Calculated properties

Ta₅Si₃N(10-10) in P6₃/mcm, no. 193; RPA, on RPBE's structures; CO adsorption energy (RPA) -1.71 eV
BeHgTe₂ in I-42d, no. 122; HSE; net magnetization 0.0 μB per atom
AcCu2Zn9 in I41/amd, (301) surface; r²SCAN; γ_surf 1.3 J/m²
ReZr₅Ba₂₄O₃₆(10-11) in P-3, no. 147; r²SCAN; γ_surf 0.7 J/m²
Be₃₆SiC₃₅N₇₂ in I-42m, no. 121; r²SCAN; heat of formation -0.5 eV per atom
V2Mo2O11 in R-3m; r2SCAN+U; bulk elastic modulus 58 GPa
CuNdO₂(11-20) in R-3m, no. 166; HSE06, as a correction to r2SCAN (remark: 4f levels left out); IP_HSE06 4.85 eV; HSE06 electron affinity 1.07 eV
Tl3SbO7 in Cmcm; r²SCAN; G-modulus 43 GPa; modulus of elasticity in tension 118 GPa
Na2MgBr4 in Pbam; r2SCAN+rVV10; heat of formation -1.7 eV per atom
Al₂₄Ga₇FeN₃₂(100) in Cm, no. 8; r²SCAN; γ_surf 2.2 J/m²
SnCo₅Fe₂(041) in Pbam, no. 55; r²SCAN; γ_surf 1.6 J/m²
ordered InSb₀.₅P₀.₅ in I-42d, no. 122; HSE; atomic volume 30 Å^3/atom
Nb₂SrK₂O₇ in I4/mmm, no. 139; r2SCAN+rVV10; ρ 4.51 g/cc; energy above the lowest-energy combination of other phases -34 meV atom⁻¹; cohesive energy 6.02 eV per atom
TaThN₃ in Pnma, no. 62; HSE; computed VBM–CBM gap 1.4 eV
CaRb₂Br₄ in I4/mmm, no. 139; HSE; computed VBM–CBM gap 5.3 eV
vacancy-ordered double perovskite Rb2SnBr6 in Fm-3m; r2SCAN+rVV10; net magnetization 0.0 μB per atom
Hf₂O in Pnnm, no. 58; r²SCAN; net magnetization 0.0 μB per atom
Th4GeSb3 in P2/c; r²SCAN; net magnetization 0.0 μB per atom
Bi₄La₂O₉ in C2, no. 5; r2SCAN, of the electrons alone, at long wavelengths; optical birefringence 0.091; refractive index 2.345
C₆O₁₀N₁₀F₂ in P2₁/c, no. 14; r2SCAN+rVV10; G-modulus 7 GPa; modulus of elasticity in tension 18 GPa
ScAgS₂ in R3m, no. 160; HSE06+D3; computed VBM–CBM gap 2.1 eV
Fe₄MnSiB₂(001) in I4/mcm, no. 140; r²SCAN; γ_surf 2.5 J/m²
Cu16Zn7CrSn8S32 in C2; r²SCAN (remark: the magnetic order is undecided); largest atomic magnetic moment 3.27 μ_B; μ_0M_s 0.04 T; energy of the lowest non-ferromagnetic order relative to the ferromagnetic state 0.0 meV per magnetic atom
ZrZn in Pm-3m, (310) surface; r²SCAN; WF 3.8 eV